Computed values

LaMo2SbO9 in C2/c / r2SCAN meta-GGA / mean La Bader volume: 18.1 Å³ / mean Mo Bader volume: 11.2 Å³ / mean Sb Bader volume: 23.3 Å³ / mean O Bader volume: 17.2 Å³
YAg$_{2}$Sn$_{2}$ in P4/nmm / r2SCAN meta-GGA / Y-4d N(E$_{F}$) per eV per Y atom: 0.50 / Ag-4d N(E$_{F}$) per eV per Ag atom: 0.059 / Sn-5s N(E$_{F}$) per eV per Sn atom: 0.064 / Sn-5p N(E$_{F}$) per eV per Sn atom: 0.33
C$_{21}$H$_{15}$FO$_{2}$S in P2$_{1}$ / r2SCAN+SOC / hole-band spin splitting: 0.00 meV / spin-splitting energy ΔE (CB): 0.00 meV
ScGeTe$_{4}$ in Cmc2$_{1}$ / r2SCAN+rVV10 / single-crystal elastic constant C11: 69.5 GPa / single-crystal elastic constant C12: 17.6 GPa / single-crystal elastic constant C13: 9.3 GPa / single-crystal elastic constant C22: 29.0 GPa / single-crystal elastic constant C23: 18.6 GPa / single-crystal elastic constant C33: 59.2 GPa
SrMnCoP$_{2}$ in I-4m2 / r2SCAN meta-GGA / atomic volume: 18 Å^3/atom
MgCd$_{3}$S$_{4}$ in P-43m / r2SCAN+rVV10 / single-crystal elastic constant C11: 74.4 GPa / single-crystal elastic constant C12: 56.3 GPa / single-crystal elastic constant C44: 25.9 GPa
Hf$_{3}$Zr$_{2}$In in Cmmm / r2SCAN meta-GGA / Im ε$_{inter}$ at ħω = 0.5 eV: 68 / Im ε$_{inter}$ at ħω = 0.75 eV: 55 / Im ε$_{inter}$ at ħω = 1 eV: 48 / Im ε$_{inter}$ at ħω = 1.25 eV: 36 / Im ε$_{inter}$ at ħω = 1.5 eV: 29 / Im ε$_{inter}$ at ħω = 2 eV: 18
antiperovskite Y$_{3}$AlC / r2SCAN meta-GGA / G-modulus: 69.5 GPa / Young's modulus E: 163 GPa / transverse contraction ratio: 0.17 / volumetric mass density: 4.35 g cm⁻³ / bulk modulus: 83.6 GPa / universal elastic anisotropy index: 0.02
ThB12H12 in Cc / r2SCAN shifted to the HSE06 gap / calculated energy difference ΔE (absorption onset minus band gap): 0.13 eV / photon energy hν at the 10 per micron onset of direct absorption: 1.08 eV / coefficient of direct absorption for 589 nm light: 11 per μm / theoretical maximum power conversion efficiency of a 0.5 μm thick solar cell from direct absorption: 26.6 %
Ta$_{4}$Nb$_{4}$Rh in I4/mmm / r2SCAN meta-GGA / mean Ta Bader volume: 17.4 Å³ / mean Nb Bader volume: 16.8 Å³ / mean Rh Bader volume: 19.8 Å³
C$_{15}$H$_{17}$ClO in P2$_{1}$ / r2SCAN+rVV10 / mean C Bader volume: 9.5 Å³ / mean H Bader volume: 6.6 Å³ / mean O Bader volume: 18.5 Å³ / mean Cl Bader volume: 29.7 Å³
CsLaMgI$_{6}$ in P312 / r2SCAN+rVV10 / Cs-site V$_{zz}$: -2.69 ×10²¹ V/m² / EFG asymmetry (Cs): 0.00 / Cs quadrupolar coupling magnitude: 0.223 MHz / highest ν$_{NQR}$(Cs): 0.048 MHz / La-site V$_{zz}$: 1.44 ×10²¹ V/m² / EFG asymmetry (La): 0.00
C$_{7}$H$_{6}$ClNS in P-1 / r2SCAN+rVV10 / single-crystal elastic constant C24: 1.1 GPa / single-crystal elastic constant C25: 2.7 GPa / single-crystal elastic constant C26: 1.2 GPa / single-crystal elastic constant C34: 3.2 GPa / single-crystal elastic constant C35: -6.2 GPa / single-crystal elastic constant C36: 2.6 GPa
CaLaAg$_{4}$ in F-43m / r2SCAN meta-GGA / first-neighbor distance r(Ag–Ag): 2.86 Å / distance between the nearest calcium and silver atoms: 3.38 Å / distance between the nearest lanthanum and silver atoms: 3.39 Å
Ba$_{4}$SmRu$_{3}$O$_{12}$ in Cm / r2SCAN meta-GGA (remark: 4f levels left out) / hull distance: 4 meV/atom / volumetric mass density: 6.68 g cm⁻³ / net magnetisation without the 4f contribution: 0.00 μB per formula unit
Ba4BiSbN in I4mm / r2SCAN+rVV10 / density of states at the Fermi level: 0.45 per eV per atom